Calculated properties

Ir$_{2}$Rh (001) surface [I4$_{1}$/amd], 17.2 Å thick film by HSE06 -> electron work function 5.47 eV
Pt2Pd [I4/mmm], (110) surface, 5.9 Å film by r2SCAN -> electron work function 5.46 eV
Co$_{4}$PdAl$_{5}$ (110) surface [P4/mmm], 7.9 Å thick film by PBEsol -> electron work function 4.93 eV
Ir2CoZn, (110) film, about 8 Å thick by LDA -> electron work function 5.13 eV
tetragonal BaCuCrAs2 [I-4m2], (100) surface, 4.1 Å slab by PBEsol -> electron work function 4.19 eV
MgAgBi, (110) thin film, ~12 Å thick, outermost Ag replaced by Hg by LDA -> electron work function 4.44 eV
CaZnIn [P-62m], (10-10) surface, 6.3 Å film by r2SCAN -> electron work function 2.86 eV
Cr$_{4}$Rh$_{4}$Ni$_{5}$ (110) surface [I4/m], 6.5 Å thick film by r2SCAN -> electron work function 4.24 eV
Ag (311) surface, 9.8 Å thick film by r2SCAN -> electron work function 4.12 eV; vs experiment: Ag (Fm-3m): work function 4.3 eV (bulk)
CoV, (110) film, about 10 Å thick, with Ru for the outermost Co by PBEsol -> electron work function 4.91 eV
Pt$_{4}$Pd$_{5}$Zn (110) surface [Pmmm], 6.7 Å thick film by PBEsol -> electron work function 5.50 eV
InPbClI2, Te substituting for I in a sheet, 25% Te by sX-LDA (remark: doubtful) -> electron work function 5.11 eV
C40 TaSi$_{2}$ (11$\bar{2}$0) surface [P6$_{4}$22], 10.3 Å thick film by LDA -> electron work function 4.27 eV; vs experiment: TaSi2 (P6222): work function 4.71 eV (298 K)
MgHf$_{2}$Ir$_{3}$ (101) surface [P4/mmm], 9.0 Å thick film by PBEsol -> electron work function 3.83 eV
Ti$_{2}$Ga$_{3}$ (110) surface [P4/m], 13.2 Å thick film by r2SCAN+SOC -> electron work function 3.76 eV
Mo$_{2}$SSe$_{2}$Te, Sb$_\text{Se}$ (site 2 of 2) in a sheet, site fraction 1/12 by r2SCAN+D3(BJ)-ATM (remark: doubtful) -> electron work function 4.83 eV